Formula & Symmetry & Case & Method & Remark & Result \\
\hline
α-quartz SiO2 & P3221 & B on Si's site next to P on Si's site, net spin 1 μB at charge -1 and 0 μB at charge -2, in a metastable form at charge -2 & r2SCAN meta-GGA & one charge is never the lowest (negative U); the pair isn't bound at some charges; such values missed their lab check & 0 K emission peak width (FWHM) for capture of a VBM hole by the -2 charge state 0.65 eV \\
4H-silicon carbide & P63mc & Mg(Si)-B(C) pair, on the quasi-cubic site of C and the quasi-cubic site of Si, net spin 1 μB at charge -2 and 0 μB at charge -3 & DD-r²SCAN & the pair isn't bound at some charges; such values missed their lab check & 0 K emission peak width (FWHM) for capture of a VBM hole by the -3 charge state 0.41 eV \\
wurtzite gallium(III) nitride & - & Fe(i), spin magnetic moments of 5 and 4 μB in charge states +3 and +2, respectively & HISS & such values missed their lab check & emission linewidth at 0 K for electron capture by the +3 charge state 0.42 eV \\
cubic yttria & Ia-3 & Sn(Y), Y site surrounded by 6 O atoms averaging 2.28 Å away, m_tot(q = -1) = 0 μB, m_tot(q = -2) = 1 μB & r2SCAN meta-GGA & one charge is never the lowest (negative U); the host also self-traps holes; such values missed their lab check & 0 K emission peak width (FWHM) for capture of a VBM hole by the -2 charge state 0.46 eV \\
monoclinic hafnia & P21/c & V(O)-C(O) pair, on O bonded to 4 Hf at 2.20 Å on average and O bonded to 3 Hf at 2.08 Å on average, magnetization 1 μB per cell at charge -1 and 0 μB per cell at charge -2, not the lowest-energy form at charge -2 & DD-r²SCAN & the host also self-traps holes; such values missed their lab check & 0 K emission peak width (FWHM) for capture of a VBM hole by the -2 charge state 0.48 eV \\
beta-silicon nitride & P63/m & H(i)-V(Si) pair, spin magnetic moments of 0 and 1 μB in charge states +1 and 0, respectively, metastable in charge state 0 & r2SCAN meta-GGA & the same atoms are lower as another defect; the spin is unsure; such values missed their lab check & emission linewidth at 0 K for electron capture by the +1 charge state 0.61 eV \\
HZO (HfZrO4) & Pc & La(Zr), spin magnetic moments of 3 and 2 μB in charge states +2 and +1, respectively & HISS & the same atoms are lower as another defect; the spin is unsure; such values missed their lab check & emission linewidth at 0 K for electron capture by the +2 charge state 0.56 eV \\
α-Al2O3 & R-3c & N on O's site, net spin 0 μB at charge +3 and 1 μB at charge +2 & DD-r²SCAN & it has rearranged away from the named sites; a lower electronic state was found; such values missed their lab check & emission linewidth at 0 K for electron capture by the +3 charge state 1.22 eV \\
C & Fd-3m & Se on C's site, net spin 1 μB at charge +1 and 0 μB at charge 0 & HSE06 hybrid DFT & such values missed their lab check & emission linewidth at 0 K for electron capture by the +1 charge state 0.32 eV; 0 K emission peak width (FWHM) for capture of a VBM hole by the 0 charge state 0.34 eV \\
diamond cubic Si & Fd-3m & Zn on Si's site next to interstitial C, net spin 0 μB at charge 0 and 1 μB at charge -1, in a metastable form at charge -1 & DD-r²SCAN & it has rearranged away from the named sites; the same atoms are lower as another defect; such values missed their lab check & 0 K emission peak width (FWHM) for capture of a VBM hole by the -1 charge state 0.07 eV \\
beta-gallium(III) oxide & - & O(i), spin magnetic moments of 1 and 0 μB in charge states -1 and -2, respectively, metastable in charge state -2 & DD-r²SCAN & one charge is never the lowest (negative U); one vibration describes it poorly; the host also self-traps holes; such values missed their lab check & 0 K emission peak width (FWHM) for capture of a VBM hole by the -2 charge state 0.50 eV \\
zinc-blende ZnSe & - & Ti(Zn), spin magnetic moments of 0 and 1 μB in charge states +2 and +1, respectively & r2SCAN meta-GGA & such values missed their lab check & emission linewidth at 0 K for electron capture by the +2 charge state 0.21 eV \\